{"compound": "SnHg₂STe₂", "space_group": "Imm2, #44", "method": "DFT (PBEsol)", "calculated band gap [eV]": 0.00}
{"compound": "SrRh₂Si₂", "space_group": "I4/mmm, #139", "method": "AM05", "remark": "doubtful: it includes the strain energy of another functional's geometry", "formation energy [eV per atom]": -0.93}
{"compound": "Kr", "space_group": "Fm3̄m, #225", "system": "at 8 GPa", "method": "rVV10", "mean electron effective mass [electron masses]": 0.33, "measured": "Kr (solid, Fm-3m) at ambient pressure: electron mass = 0.5 m_e (from Wannier series of methyl iodide impurity, impurity absorption spectra)"}
{"compound": "V₂MoNi", "space_group": "P4/mmm, #123", "system": "at 1.5 GPa", "method": "HSE12s", "remark": "doubtful", "mean Fermi velocity [10⁵ m/s]": 3.292}
{"compound": "BeCu₃Te₄", "space_group": "P4̄3m, #215", "method": "hybrid DFT (HSE06)", "volume [Å³ per atom]": 24.4}
{"compound": "La3AuN3", "space_group": "P4/mmm", "method": "vdW-DF2", "formation energy [eV per atom]": -1.29}
{"compound": "Pt₂Pd₃Si₄", "space_group": "P3m1, #156", "system": "at 2.5 GPa", "method": "HISS", "calculated band gap [eV]": 0.00}
{"compound": "Ag₃AuHg₂O₈", "space_group": "P1̄, #2", "system": "+1% uniaxial strain along [100]", "method": "DFT (r2SCAN)", "energy relative to the unstrained cell [meV/atom]": 0.312, "uniaxial stress, positive in tension [GPa]": 0.909}
{"compound": "Lu₂Cu₂SrPbS₆", "space_group": "Amm2, #38", "method": "hybrid DFT (HSE06)", "formation energy [eV per atom]": -1.55}
{"compound": "WAs₂", "space_group": "C2/m, #12", "method": "DFT (r2SCAN)", "volume [Å³ per atom]": 17.0}
{"compound": "Ni₂CoCuSn₄", "space_group": "P3̄m1, #164", "system": "on the lattice of Ni2AuCuSn4", "method": "DFT (r2SCAN)", "density of states within about 0.2 eV of the Fermi level [states/eV per atom]": 0.627}
{"compound": "Pb2Sn3HgTe6", "space_group": "C2/m", "method": "TM", "density of states within about 0.4 eV of the Fermi level [states/eV per atom]": 0.307}